r2SCANh run on Rb4NaLu3Ta2O12 (No. 4) finished: magnetic moment = 0.0 μB per atom
DFT (r2SCAN) run on BaNi2P8 (Imm2) finished: magnetic moment = 0.0 μB per atom
DFT (r2SCAN) run on V2SiO5 (No. 70) finished: mass that the first step takes up from ice = 8.6 %
at 0 K, r2SCAN run on LiAg2VS4 (No. 31) finished: largest clamped Pockels coefficient r = 2.97 pm/V, largest clamped n³r = 74.1 pm/V, clamped n³r over the permittivity along the field in the best direction = 5.96 pm/V